DFT results

monoclinic BaCuAuF6 (space group No. 5) by SevenNet-0 (machine-learned potential) → ΔHf -2.08 eV per atom
La2NbVO8 (space group I-4m2) by OFR2 → ΔHf -3.19 eV per atom
monoclinic FeNi2Se4 (space group No. 12) by WC (remark: doubtful: it includes the strain energy of another functional's geometry) → ΔHf -0.21 eV per atom
monoclinic Ag3In2GaO6 (space group No. 12) by LDA → ΔHf -1.37 eV per atom
In4As3Sb (space group Amm2) by rSCAN (remark: doubtful: it includes the strain energy of another functional's geometry) → ΔHf -0.32 eV per atom
rhombohedral Cd6ZnTe7 (space group No. 160) by r2SCAN+rVV10 → ΔHf -0.50 eV per atom
Pd2PtTe3Se3 (space group R3) by PBEsol → ΔHf -0.37 eV per atom
HfZr2S2Se2Te2 (space group Cm) by SCAN+rVV10 → ΔHf -1.41 eV per atom
trigonal RbZnBiF6 (space group No. 149) by LDA (remark: doubtful: it includes the strain energy of another functional's geometry) → ΔHf -2.60 eV per atom
rhombohedral Lu2Sc2InN5 (space group No. 160) by PBEsol → ΔHf -1.54 eV per atom
orthorhombic WC (space group No. 63) by LDA → ΔHf 0.34 eV per atom; vs experiment: WC (P-6m2): formation enthalpy = -40.47 kJ/mol (298.15 K)
cubic ScPt2Pb (space group No. 225) by r2SCAN+rVV10 → ΔHf -0.74 eV per atom
monoclinic ordered Mg0.25Cd0.25Zn0.5S0.75Se0.25 (space group No. 8) by HSE06 → ΔHf -1.03 eV per atom
rhombohedral HfTeH2 (space group No. 166) by RPA@r2SCAN → ΔHf -0.53 eV per atom
Ta2Nb2Co4Si3Ge (space group I-42m) by HSE06 → ΔHf -0.52 eV per atom
rhombohedral NaAgPbCdCl6 (space group No. 146) by PBEsol+D3(BJ) (remark: doubtful: it includes the strain energy of another functional's geometry) → ΔHf -1.17 eV per atom